Computed values

orthorhombic Si2CN4 [Aea2, #41], C-site Pt
functional: DD-RSH-CAM
ZPL for capture of a valence-band hole (initial charge state -1): 3.82 eV
reorganization energy for hole capture by the q = -1 defect: 1.80 eV
mean phonon energy Eph for capture of a hole by the -1 charge state: 72 meV
classical barrier for nonradiative hole capture in charge state -1: 0.57 eV
Eem (radiative h⁺ capture, initial charge -1): 2.02 eV
PL FWHM (300 K, hole capture, initial charge -1): 0.90 eV

monoclinic HfO2 [P2_1/c, #14], pair made of Hf-site Nb and Hf-site Ca, charge 0, spin 1/2, about C1 symmetry, nucleus: Hf with 7 O at 2.04 to 2.22 Å, 2.21 Å from the atom with the most spin
functional: HSE
remark: this charge is never the stable one
spin density integrated over the atom's Voronoi cell: -0.011 electrons
PAW-sphere p spin population of the atom: -0.001 electrons
d-orbital spin population in the atom's PAW sphere: -0.011 electrons

the gas-phase dissociation In(SiMe3)Cl2 → InCl2 + SiMe3
functional: CCSD(T)//ωB97X-D3(BJ)
remark: not checked against measurements
0 K bond dissociation energy: 2.87 eV

2H-AlN, Al-site As, total magnetic moment 1 μB for q = -3 and 0 μB for q = -4
functional: DD-r²SCAN
remark: one charge is never the lowest (negative U); an unsure charge correction
charge-state transition level (-3/-4) referenced to the VBM: 6.07 eV
charge-state transition level (-3/-4) under the CBM: 0.57 eV

pristine α-Al2O3(0001), ordered monolayer of the phosphonic acid C11H26NO3P (R-PO(OH)2 → RPO3H* + H*, R = 11-aminoundecyl, H* on a surface anion), packing density 3.41 molecules/nm², 2 per supercell
functional: rev-vdW-DF2
remark: protons moved, so the layer isn't quite the equation's product; includes a rearrangement of the surface
count of tail torsion angles in the gauche state: 0 per cell
mean number of surface anchoring bonds: 2 per molecule
average O–Al bond length (molecule–surface): 1.79 angstrom

a-In–Ga–Zn–O with cation ratio In:Ga:Zn = 1:3:6, H atom (neighbours Ga at 1.74 Å (which has 3 O), Zn at 1.81 Å (3 O); nearest O at 2.72 and 2.82 Å) at an O vacancy holding one H (charge 0; as H on metal; the missing O was bonded to 2 Ga and 2 Zn; nearest metals Zn at 2.0 Å, Zn at 2.1 Å, Ga at 2.1 Å, Ga at 2.3 Å and Zn at 3.1 Å)
functional: r²SCAN
remark: a learned potential made the glass; this form is never the stable one in HSE06
local s spin magnetization inside the PAW sphere: 0.013 electrons

(11-22)[1-100] symmetric tilt boundary in hexagonal close-packed Ru, tension normal to the boundary at 0 K, lateral lattice fixed, 44-site bicrystal, minimum width 4.7 Å, boundary spacing 13 Å, 450 eV cutoff
functional: GGA-PBEsol
remark: not checked against measurements; usually a few % past an instability
ideal tensile strength (maximum normal stress): 40.5 GPa

the aqueous cleavage of the Si-H bond of SiH(GeH3)F-H (a cluster model of SiGe) by OH⁻, 3 further explicit waters, etchant at 1 mol/L, associative path
functional: PBE0-D3(BJ)/SMD//B3LYP-D4
remark: this method missed its lab check; rough, as its top isn't a saddle
Gibbs energy of activation at 25 °C taken as the largest increase from the reactants or any preceding minimum: 35.1 kJ mol⁻¹
log10 of the reaction rate per bond in 1/s from the Eyring equation at 25 °C with 1 M etchant: 6.6

substitutional Ti_Ni at the coincidence boundary between NiAl (110) and bcc Ta (110), one impurity atom per 0.70 nm², near-coincidence match of 2:3 surface cells, in-plane rotation 0°, misfit accommodated by straining the tantalum 0.1% and 0.1%
functional: GGA-PBEsol
remark: the same calculation in r2SCAN missed its lab check; an idealized interface, with no sites tried inside the Ta; the conductor would break within itself first
effect of solute on work of separation, per solute atom, Rice-Wang (positive = cohesion-enhancing, negative = embrittling), Ta-side fracture surface carrying the solute: 0.91 eV

Si(100)-(2×1)-H phase with all dimers doubly occupied as H–Si–Si–H, band of the bend of SiH bonded to three Si (8 modes per cell) at the reacting site after the step Si-H* + MoOCl4 → Si-MoOCl3* + HCl, cell area 1.2 nm²
functional: r²SCAN+rVV10
remark: the product may have lower forms
minimum harmonic wavenumber among the band's modes: 598 1/cm
ν̃_harm of the band's highest-wavenumber component: 653 1/cm

wet-etch reaction in which aqueous OH⁻ breaks the Si-Si bond of silicon modeled as a Si(OH)3-SiF3 cluster, associative attack at 1 molar etchant, with 3 more water molecules included explicitly
functional: ωB97M-V/SMD//B3LYP-D4
remark: this method missed its lab check
Gibbs free energy of the reactant complex relative to the separated reactants at 25 °C: -34.9 kJ mol⁻¹
ΔG_TS1 vs. isolated reactants (Si–O bond making plus 2 H transfers, T = 25 °C): 17.8 kJ mol⁻¹
ΔG(INT1, adduct) at 25 °C relative to separated reactants: -39.4 kJ mol⁻¹
ΔG‡ of TS2 (Si–Si scission, 25 °C) measured from the separated reactants: -27.0 kJ mol⁻¹
Gibbs free energy of the second intermediate (bond cleaved, new group on the central atom) relative to the separated reactants at 25 °C: -82.9 kJ mol⁻¹
Gibbs free energy of intermediate 3 (bond cleaved, new group on the central atom) relative to the separated reactants at 25 °C: -12.2 kJ mol⁻¹

Ir(111) with no preadsorbed species, band of the bend of IrH bonded to 9 Ir (mixed with the skeletal bend at CH bonded to two C and Ir; the lower in wavenumber of 2 such; one mode per cell) at the reacting site before the step C5H5* + H* → CpH (earlier: CpH dissociates at a bond to H), cell area 1.0 nm²
functional: GGA-PBEsol
remark: such values missed their lab check in r2SCAN+rVV10
ω_harm: 370 1/cm